r2SCAN+SOC predicts that Al1 Pt7 [Fm-3m, #225] has a density of states within about 0.2 eV of the Fermi level of 0.925 states/eV per atom. PBEsol+SOC predicts that Cu1 Fe3 O1 [Pm-3m, #221] has a density of states within about 0.2 eV of the Fermi level of 0.821 states/eV per atom, a largest spin moment on one atom of 2.263 μB and a largest orbital moment on one atom, in size of 0.074 μB.